HgSb2 in I4122; r²SCAN+rVV10; net magnetization: 0.00 μB/atom
Al5CuPdSr in P4mm; DFT (r2SCAN); net magnetization: 0.00 μB/atom